gaseous BMe2(SiCl3), name: dimethyl(trichlorosilyl)borane
functional: G0W0@ωB97X-D3(BJ)//ωB97X-D3(BJ)
binding energy of occupied level 7 counted down from the HOMO, degenerate levels counted once: 14.1 eV
binding energy of occupied level 8 counted down from the HOMO, degenerate levels counted once: 14.6 eV
binding energy of occupied level 9 counted down from the HOMO, degenerate levels counted once: 14.9 eV
binding energy of occupied level 10 counted down from the HOMO, degenerate levels counted once: 15.3 eV
binding energy of occupied level 11 counted down from the HOMO, degenerate levels counted once: 15.8 eV
binding energy of occupied level 12 counted down from the HOMO, degenerate levels counted once: 17.9 eV